Calculated properties

| Formula | Case | Method | Result |
|---|---|---|---|
| the reactant complex of the gas-phase ligand exchange GaF3 + SiH(CH3)3 → GaHF2 + SiF(CH3)3 | singlet | ωB97X-D3(BJ) | scissile Ga–F bond distance 1.76 Å; Mayer bond order of the reaction's scissile Ga–F bond 0.93; scissile Si–H bond distance 1.56 Å; Mayer bond order of the reaction's scissile Si–H bond 0.64; r(Ga–H) for the bond made in the reaction 1.78 Å; Mayer bond index of the Ga-H bond that the reaction creates 0.29 |
| reactant complex of the gas-phase ligand exchange GaF3 + Si(CH3)3(N(CH3)2) → Ga(N(CH3)2)F2 + SiF(CH3)3 | singlet | ωB97X-D3(BJ) | scissile Ga–F bond distance 1.77 Å; Mayer bond order of the reaction's scissile Ga–F bond 0.91; scissile Si–N bond distance 1.83 Å; Mayer bond order of the reaction's scissile Si–N bond 0.82; r(Ga–N) for the bond made in the reaction 2.01 Å; Mayer bond index of the Ga-N bond that the reaction creates 0.57 |
| activated complex through which GaF3 and SiCl(CH3)3 exchange ligands in the gas phase to form GaClF2 and SiF(CH3)3 | singlet path | ωB97X-D3(BJ) | Ga-F distance (breaking bond) 1.86 Å; breaking-bond Ga-F MBO 0.60; Si-Cl distance (breaking bond) 2.53 Å; breaking-bond Si-Cl MBO 0.48; distance between the Ga and Cl atoms of the bond being made 2.22 Å; MBO(Ga···Cl) for the bond being formed 0.73 |
| the reactant complex of the gas-phase protolysis Ga(NH2)F2 + NH3 → Ga(NH2)2F + HF | singlet | ωB97X-D3(BJ) | scissile Ga–F bond distance 1.78 Å; Mayer bond order of the reaction's scissile Ga–F bond 0.93; scissile H–N bond distance 1.02 Å; Mayer bond order of the reaction's scissile H–N bond 0.97; r(Ga–N) for the bond made in the reaction 2.08 Å; Mayer bond index of the Ga-N bond that the reaction creates 0.52 |